Computed values

* antipolar orthorhombic (Pbca) Hf0.5Zr0.5O2 with Sc on 6.25% of the cation sites and compensating vacancies on 1.56% of the O sites, stress-free, one quasi-random Hf15Zr15Sc2O63 cell: r²SCAN (remark: not checked against measurements) energy difference from the polar Pca2_1 phase, E − E(Pca2_1) -10.3 meV per formula unit
* aluminum-doped ZrO₂ in the polar Pca2_1 phase, Al on 6.25% of cation sites with compensating V_O on 1.56% of O sites, biaxially strained (-1%) (111) film, one Zr₃₀Al₂O₆₃ special quasi-random supercell, monodomain state, direction 1 the long axis and direction 3 the polar axis, with P measured from fluorite: LDA (remark: not checked against measurements; functionals disagree widely) piezoelectric charge constant d33,f of a clamped film, perpendicular to the film plane -17.76 pm/V
* a-In–Ga–Zn–O with cation ratio In:Ga:Zn = 10:1:1, O atom (bonded to 4 In; 3.49 Å from the defect) at interstitial H (charge -1; as a hydroxyl; nearest metals In at 2.6 Å, In at 2.6 Å, In at 2.8 Å, In at 2.9 Å and In at 3.0 Å): r²SCAN (remark: such values missed their lab check; a learned potential made the glass; it may ionize in a larger cell; metals trap two of the electrons, and in HSE06 such forms are almost never as stable as charge +1; includes a lasting rearrangement of the glass) ¹⁷O C_Q -1.80 MHz, asymmetry parameter of the nuclear quadrupole interaction 0.77
* hydroxylated (0001) surface of α-Al₂O₃ with a bridging OH density of 15.3 nm⁻², surface Al atom (bonded to 5 O; 1.4 Å below the adsorbate-free surface's top heavy atom) beside intact adsorbed SnF4, surface coverage 0.73 nm⁻²: r2SCAN+rVV10 (remark: at best metastable, as a reacted form is lower; a bond of the surface opens) minimum bond distance r_min(Al–O) 1.78 Å, largest bond length d(Al–O) 1.91 Å
* an O vacancy in amorphous In-Ga-Zn oxide (In:Ga:Zn = 3:1:1), 168-atom sample no. 3: HISS + transition-state theory with r2SCAN prefactors (remark: a learned potential made the glass; not checked against measurements; the highest saddle's energy is only estimated) activation energy for defect diffusion (charge +2, 100–400 °C) 1.61 eV, log10 of the diffusion pre-exponential factor D_0 in cm²/s, charge state +2, 100 to 400 °C -0.2
* bare (100) face of W, one impact of a neutral 8 eV He atom, normal incidence, impact parameters 1.41 and 1.74 Å to two top-layer W atoms, slab at 0 K, depth measured from the topmost host atom, positive inward: r2SCAN molecular dynamics (remark: one trajectory, not a mean) projectile depth in the 24.2 fs snapshot 0.12 Å, projectile depth in the 27.3 fs snapshot -0.07 Å, projectile depth in the 36.1 fs snapshot -1.18 Å, projectile depth in the 39.7 fs snapshot -1.75 Å, projectile depth in the 43.2 fs snapshot -2.32 Å, projectile depth in the 50 fs snapshot -3.46 Å
* c-Si, interstitial beryllium atom, charge +2, Td symmetry, atom: the defect's Be, with 10 Si as neighbours: r²SCAN Einstein frequency along the stiffest axis (all other atoms fixed) 236 cm⁻¹, ν̃_E (intermediate-stiffness axis, all other atoms fixed) 234 cm⁻¹, lowest vibrational wavenumber from the single-atom partial Hessian (all other atoms frozen) 233 cm⁻¹, Einstein wavenumber ν̃_E in the stiffest direction with the remaining atoms held fixed (supercell of 64 sites, one k-point) 238 cm⁻¹
* aqueous cleavage of the Si-H bond of Si(SiH3)(PH2)(OH)-H (a cluster model of silicon with phosphorus) by HF, microsolvated by 3 extra waters, 1 mol/L etchant, associative route: ωB97M-V/C-PCM//B3LYP-D4 (remark: this method missed its lab check; in ωB97M-V/SMD it lies below a neighboring minimum, so is no barrier from that side) free energy of activation from the separated reactants to the first transition state at 25 °C (Si–F bond formation with 2 hydrogen transfers) 65.6 kJ/mol